{"compound": "La(H2PO2)3 (lanthanum hypophosphite)", "space_group": "P-1, no. 2", "system": "holes", "method": "r2SCAN with spin–orbit coupling", "Seebeck coefficient S at T = 300 K and doping concentration 1e+18 cm⁻³ [uV/K]": 632, "Seebeck coefficient S at T = 300 K and doping concentration 1e+19 cm⁻³ [uV/K]": 434, "Seebeck coefficient S at T = 300 K and doping concentration 1e+20 cm⁻³ [uV/K]": 241, "Seebeck coefficient S at T = 300 K and doping concentration 1e+21 cm⁻³ [uV/K]": 75}
{"compound": "ScPSe2S2", "space_group": "P-1, no. 2", "system": "holes", "method": "HSE06 with spin–orbit coupling", "Seebeck coefficient S at T = 300 K and doping concentration 1e+18 cm⁻³ [uV/K]": 631, "Seebeck coefficient S at T = 300 K and doping concentration 1e+19 cm⁻³ [uV/K]": 433, "Seebeck coefficient S at T = 300 K and doping concentration 1e+20 cm⁻³ [uV/K]": 239, "Seebeck coefficient S at T = 300 K and doping concentration 1e+21 cm⁻³ [uV/K]": 80}